First-principles data

At the GGA-PBEsol level, PtRh3Ca2 [R-3m, rhombohedral] (under an applied pressure of 2.5 GPa) shows a N(E) within ~0.2 eV of EF of 0.791 states/eV per atom.